DFT results

[TASK] Co (P6/mmm, hexagonal), (0001) face, 10.4 Å film: total magnetic moment per atom = 1.84 μB/atom
[HSE06] OsCuSr2O6 (I4/m, tetragonal), (100) face, 8.0 Å film: total magnetic moment per atom = 0.17 μB/atom